Simulation summary

* Ti2ZrSi2Ge in Cmmm, No. 65, uniaxial strain ε = -0.75% along [100]: DFT-PBE N(E) within ~0.2 eV of E_F 0.574 states/eV per atom, strain energy 0.432 meV/atom, σ_uniaxial (tensile > 0) -1.038 GPa
* In6TeS2Se3, atomically thin sheet, -1.2% in-plane biaxial strain: DFT-PBE strain energy 2.202 meV/atom, mean in-plane stress (σ_xx + σ_yy)/2 (negative in compression) -0.799 N/m
* Co9NbTaTi in Amm2, No. 38: PET-OMat-S (machine-learned potential) lowest Γ-point phonon frequency excluding acoustic modes (imaginary reported as negative) 99.14 1/cm
* Rh3W in P6_3/mmc, No. 194: DFT-PBE formation energy per atom -0.3 eV atom⁻¹